Computed values

In vacancy near the interface of Al2O3 on In-terminated InP(001), interface 1 (Al2O3 on the upper cation-terminated (001) face of InP), 6.5 Å into InP, bonded to 4 P by r2SCAN (remark: one site in one model; shallow levels aren't counted; the defect moves or rebonds away from this site) → stable charge with the Fermi level at the VBM of InP 1 e, stable charge with the Fermi level at the CBM of InP -3 e